DFT results

Crystal; Space group; System; Functional; Cell volume per atom [A^3/atom]
CsCl-type FeSi; -; at 9 GPa; PET-OMAD-S (machine-learned potential); 9.9
ScZrRuAu; P4mm; -; DFT-PBEsol; 17.8